First-principles data

Calculations on the reaction HfCpCl3 → C5H4Cl3Hf* + H* (by C-H scission; HfCpCl3 = trichloro(cyclopentadienyl)hafnium) at a full inhibitor layer of aniline (bound by aniline → C6H6N* + ½ H2; 2.7 per nm²) on clean W(110) surface (1.48 nm² supercell) with r²SCAN+rVV10 yield a Bader charge of the reacting C atom at the transition state of -0.33 e and a Bader charge of the reacting H atom at the transition state of -0.19 e.